K4Np3S8Y in R-3m was studied in r2SCAN+rVV10, where its sizes of spin moments (with spin-orbit coupling, Np) equals 3.51 μB and its net spin moment (with spin-orbit coupling) equals 11.63 μB per formula unit.
AmMoO6Sr2 in P21/c was studied in r2SCAN+U, where its sizes of spin moments (with spin-orbit coupling, Am) equals 4.93 μB, its sizes of spin moments (with spin-orbit coupling, Mo) equals 0.76 μB and its net spin moment (with spin-orbit coupling) equals 6.82 μB per formula unit.
LaNp2Se6Tl3 in C2/m was studied in r2SCAN+rVV10, where its sizes of spin moments (with spin-orbit coupling, Np) equals 3.56 μB and its net spin moment (with spin-orbit coupling) equals 7.75 μB per formula unit.
HO2Pu in P21/m was studied in r2SCAN+U, where its sizes of spin moments (with spin-orbit coupling, Pu) equals 4.23 μB.
CoIr3Rh12 in P4/mmm was studied in r2SCAN, where its sizes of spin moments (with spin-orbit coupling, Co) equals 2.20 μB.
Within r2SCAN, NiHf2S4 in C2/m is found to have a sizes of spin moments (with spin-orbit coupling, Ni) of 0.63 μB.
Co2RuW in P4/mmm was studied in r2SCAN, where its sizes of spin moments (with spin-orbit coupling, Co) equals 1.11 μB.
Cl8KRb2U in P2/m was studied in r2SCAN+U, where its sizes of spin moments (with spin-orbit coupling, U) equals 1.02 μB and its net spin moment (with spin-orbit coupling) equals 0.93 μB per formula unit.
Ni9Pt2Ge in P4/mmm was studied in r2SCAN, where its sizes of spin moments (with spin-orbit coupling, Pt) equals 0.29 μB and its net spin moment (with spin-orbit coupling) equals 6.06 μB per formula unit.
V3Te2Se4 in P3m1 was studied in r2SCAN+rVV10, where its sizes of spin moments (with spin-orbit coupling, V) equals 1.13 μB.
Fe2Pt3Rh4 in P-1 was studied in r2SCAN, where its sizes of spin moments (with spin-orbit coupling, Fe) equals 3.37 μB.
AcLiNpO5 in C2/c was studied in r2SCAN, where its sizes of spin moments (with spin-orbit coupling, Np) equals 0.90 μB.
La3YBi3 in P213 was studied in r2SCAN+rVV10, where its sizes of spin moments (with spin-orbit coupling, La) equals 0.30 μB, its sizes of spin moments (with spin-orbit coupling, Y) equals 0.33 μB and its net spin moment (with spin-orbit coupling) equals 2.71 μB per formula unit.
Within r2SCAN, Ca2Ir3Zn in R-3m is found to have a sizes of spin moments (with spin-orbit coupling, Ir) of 0.00 μB.
Pd4PtAg in Fddd was studied in r2SCAN, where its sizes of spin moments (with spin-orbit coupling, Pd) equals 0.22 μB, its sizes of spin moments (with spin-orbit coupling, Pt) equals 0.30 μB and its net spin moment (with spin-orbit coupling) equals 1.14 μB per formula unit.
Within r2SCAN, Cr2Na2S6Sb in C2/m is found to have a sizes of spin moments (with spin-orbit coupling, Cr) of 2.68 μB and a net spin moment (with spin-orbit coupling) of 5.00 μB per formula unit.
Within r2SCAN, Ba6PtIn2 in P21/c is found to have a sizes of spin moments (with spin-orbit coupling, In) of 0.32 μB and a net spin moment (with spin-orbit coupling) of 2.04 μB per formula unit.
Within r2SCAN, Pd14PtRh in Amm2 is found to have a sizes of spin moments (with spin-orbit coupling, Rh) of 1.32 μB, a sizes of spin moments (with spin-orbit coupling, Pd) of 0.42 μB, a sizes of spin moments (with spin-orbit coupling, Pt) of 0.49 μB and a net spin moment (with spin-orbit coupling) of 7.36 μB per formula unit.
Within r2SCAN, Cs2O4Pa in I4/mmm is found to have a sizes of spin moments (with spin-orbit coupling, O) of 0.00 μB.
Within r2SCAN+U, Fr2NpO3 in Cmc21 is found to have a sizes of spin moments (with spin-orbit coupling, Np) of 2.22 μB and a net spin moment (with spin-orbit coupling) of 2.87 μB per formula unit.
MnO6TaZn2 in P1 was studied in r2SCAN+U, where its sizes of spin moments (with spin-orbit coupling, Mn) equals 3.33 μB.
NiPt(BO3)2 in R-3 was studied in r2SCAN+U, where its sizes of spin moments (with spin-orbit coupling, Ni) equals 1.73 μB and its net spin moment (with spin-orbit coupling) equals 2.00 μB per formula unit.
Within r2SCAN, As2CePt2Sr in P-3m1 is found to have a sizes of spin moments (with spin-orbit coupling, Ce) of 0.81 μB and a net spin moment (with spin-orbit coupling) of 0.76 μB per formula unit.
Ba2RuOsO6 in R-3m was studied in r2SCAN, where its sizes of spin moments (with spin-orbit coupling, Ru) equals 0.15 μB and its sizes of spin moments (with spin-orbit coupling, Os) equals 0.82 μB.
Within r2SCAN, AlB2Mn5W2 in P4/mbm is found to have a sizes of spin moments (with spin-orbit coupling, W) of 0.34 μB and a net spin moment (with spin-orbit coupling) of 7.23 μB per formula unit.
F6Fr2GdRb in Fm-3m was studied in r2SCAN, where its sizes of spin moments (with spin-orbit coupling, Gd) equals 6.80 μB and its net spin moment (with spin-orbit coupling) equals 6.97 μB per formula unit.